## monoclinic PdZr2N3 (P2_1/m)
r2SCAN results
mass density: 6.73 g/cm3
crystal binding energy relative to isolated atoms: 6.25 eV/atom
electronic density of states at the Fermi level N(E_F): 0.12 per eV per atom